Simulation summary

compound & symmetry & functional & remark & ΔH$_{mix}$ relative to Ca$_2$ZnCdP$_2$ (P2/m) and Ca$_2$ZnCdAs$_2$ (P2/m) [meV atom⁻¹] \\
\hline
ordered CaZn$_{0.5}$Cd$_{0.5}$As$_{0.25}$P$_{0.75}$ & #6 & PBEsol+D3 & doubtful: it includes the strain energy of another functional's geometry & 0.431 \\